First-principles data

Formula & Space group & Method & Volume [Å³ per atom] \\
\hline
Pt$_{4}$La$_{2}$B & P2$_{1}$/m & PBEsol & 19.6 \\